First-principles data

ωB97M-V//ωB97X-D3(BJ) predicts that gaseous Sb(SH) (name: (sulfanyl)antimony) (remark: the singlet is spin-contaminated, so the true gap is probably about twice this) has a ΔE_elec(singlet − triplet) of 0.18 eV.
LAK on r2SCAN geometries gives a Ga atom (bonded to 4 O; 3.21 Å from the defect) at interstitial H (charge -1; as a hydroxyl; nearest metals Zn at 2.5 Å, In at 2.7 Å, In at 2.7 Å, In at 2.9 Å and Ga at 3.1 Å) in amorphous phase of In-Ga-Zn-O with 4:2:3 cation stoichiometry (remark: such values missed their lab check; a learned potential made the glass; it may ionize in a larger cell; metals trap two of the electrons, and in HSE06 such forms are almost never as stable as charge +1; the sign means little, as η is near 1) a nuclear quadrupole coupling constant C_Q of ⁷¹Ga of 9.3 MHz.
DD-r2SCAN gives C on O's site next to C on O's site in HfO2 (Pca21) (in its lowest form at each charge) (remark: not checked against measurements) a P_min (q = +2, E_F at VBM), lowest principal value of the elastic dipole tensor P_ij (P > 0 for expansion) of -0.4 eV, a middle eigenvalue of the elastic dipole tensor, charge state +2, E_F at the valence band maximum (positive for lattice expansion) of 12.2 eV and a highest principal component of the elastic dipole tensor, P_max (charge state +2, Fermi level at the valence band maximum, positive for expansion of the host) of 26.5 eV.
rev-vdW-DF2 predicts that splitting of CH3CH(C)NC(CH3)NCH(CH)CH3* into co-products CH3CH(CH)NC(CH3)N* and CH3CHC* on the (0001) face of cobalt has a breaking C-N bond distance at the TS of 2.01 Å, a magnitude of the TS imaginary frequency with the slab atoms held fixed of 360 cm-1, a total net Bader charge of the adsorbed species in the TS geometry of -1.60 e and an E_ZPE(TS) − E_ZPE(IS) of -0.11 eV.
r2SCAN+rVV10 gives the ligand transfer F* + Sn(acac)2 → acac* + SnF(acac), which hands acac to a top La atom (originally bonded to 9 F) on (0001)-oriented LaF3 surface (1.33 nm² surface cell) (remark: the ligand ends on another atom) a change in zero-point energy from the separated reactants to the separated products of 0.00 eV.
RPBE//rev-vdW-DF2 gives an overlayer of CO on the Mo/N-terminated (001) surface of β-Mo2N (surface cell area 1.08 nm²) (remark: not checked against measurements; the surface itself rearranges; at best metastable in rev-vdW-DF2) an average adsorption energy per adsorbate at a coverage of 14.8 nm⁻² (negative if bound) of -0.39 eV.
PBEsol + Landauer transport predicts that the asymmetric Σ75 grain boundary (3 -4 0)/(2 -11 10) (52.2°) of Cu (fcc) with N at the interface (lowest-energy configuration from the search, coverage 2.09 nm⁻²) (remark: the same calculation in r2SCAN missed its lab check on pure metals' clean boundaries) has a ΔRA relative to the clean boundary of 0.207 fΩ m², an AR of 0.402 fΩ m², an average reflection probability R of 32.0 % and an area-normalized Landauer conductance of 0.7952 ×10¹⁵ S/m².
HSE06+D3(BJ)//r2SCAN+rVV10 predicts that a 2-atom titanium nucleus on the clean GaN(10-10) surface (lowest-energy structure found, unreacted with the surface) (remark: the same calculation in r2SCAN+rVV10 missed its lab check; rests on an intact structure that is metastable against reacting with the surface) has an energy per atom to break the cluster up completely into isolated adatoms on the surface of 0.28 eV, an energy to remove one atom from the cluster as an isolated adatom of 0.56 eV and an average energy per atom needed to remove all atoms of the cluster from the surface to vacuum as free atoms of 4.42 eV.
r2SCAN+rVV10 predicts that a slab model of the tetragonal ZrO2 (101) surface (P42/nmc, free-standing, 5 cation layers) (Miller indices referred to a 3.6 × 3.6 × 5.2 Å cell, 1 H2O adsorbed per 45 Å² surface cell on each side) (remark: not checked against measurements) has an E_form from bulk monoclinic P21/c and free molecular H2O at 0 K of 303.9 meV per cation and a polymorph energy of the bulk from which the slab was cut, measured from the monoclinic (P21/c) bulk of 60.9 meV per cation.
PBEsol + dilute-defect thermodynamics with r2SCAN vibrations gives interstitial Al in Al2Ti (Cmmm) (Al-Al dumbbell on Al's site, oriented about ⟨001⟩, with the a axis shorter than b) (remark: not checked against measurements) a log10 c_eq (per lattice site) at 400 °C, stoichiometric composition of -28.0, a base-10 logarithm of the equilibrium number of defects per lattice site at 400 °C in off-stoichiometric material with 0.2 at.% excess aluminum of -26.2 and a base-10 logarithm of the equilibrium number of defects per lattice site at 400 °C in off-stoichiometric material with 0.2 at.% excess titanium of -29.8.
binary-encounter-Bethe (BEB) theory on Hartree-Fock orbitals with an ωB97M-V threshold gives gaseous Al2Cl6 (name: aluminium trichloride dimer) (remark: not checked against measurements) a Maxwellian electron-impact ionization rate coefficient at T_e = 2 eV of 2.3e-16 m³/s, a Maxwellian electron-impact ionization rate coefficient at T_e = 3 eV of 2.7e-15 m³/s, a Maxwellian electron-impact ionization rate coefficient at T_e = 5 eV of 2.3e-14 m³/s and a Maxwellian electron-impact ionization rate coefficient at T_e = 10 eV of 1.4e-13 m³/s.
rev-vdW-DF2 gives the reaction Ti(N(CH3)2)2Cl2* + SiI3* → Ti(N(CH3)2)2Cl* + SiClI3* on Si-terminated C54-TiSi2(111) (remark: this method puts whole depositions too far uphill) an energy change of the surface reaction, each species adsorbed on its own of 1.44 eV.
HISS predicts that V_O near the a-HfO2/a-Al2O3 interface (at a depth of 1.0 Å in amorphous Al2O3 from interface 2, with 2 Al and 1 Hf nearest neighbors, E_F = E_VBM of a-HfO2, relative to molecular O2) (remark: one site in one model; not checked against measurements) has a formation energy (q = +1) of 2.71 eV and a formation energy (q = 0) of 6.77 eV.
transition-state theory with Eckart tunneling on ωB97M-V//ωB97X-D3(BJ) gives the gas-phase formation of WHF5 and Al(CH3)2F from WF6 and AlH(CH3)2 via ligand exchange (remark: not checked against measurements; overstated, as the saddle lies below the reactants) a log10 rate constant (cm3 molecule-1 s-1, 100 °C, high-P limit) of -14.7, a log10 rate constant (cm3 molecule-1 s-1, 200 °C, high-P limit) of -14.6, a log10 rate constant (cm3 molecule-1 s-1, 300 °C, high-P limit) of -14.4 and a log10 rate constant (cm3 molecule-1 s-1, 400 °C, high-P limit) of -14.3.
r2SCAN + T-matrix and Boltzmann transport predicts that Ru on Ge's site in diamond-cubic Ge (Fd-3m) (neutral) (remark: this method missed its lab check) has a lattice thermal conductivity κ_L (300 K, 1e17 defects/cm³) of 60.4 W/(m K), a lattice component of the thermal conductivity at 300 K with 1 × 10¹⁸ defects per cm³ of 60.2 W/(m K), a phononic thermal conductivity at 300 K with 1 × 10¹⁹ defects per cubic centimetre of 58.6 W/(m K), a κ_L at 300 K with 1 × 10²⁰ defects/cm³ of 48.9 W/(m K) and a lattice thermal conductivity κ_L (300 K, 1e21 defects/cm³) of 28.5 W/(m K).
B2GP-PLYP-D3(BJ)//ωB97X-D3(BJ) gives the gas-phase dissociative electron attachment e⁻ + HfCl(NMe2) → Hf(NMe2) + Cl⁻ (remark: not checked against measurements; the spin-orbit correction may lower a closed shell slightly too much) a thermochemical threshold at 0 K of 1.78 eV.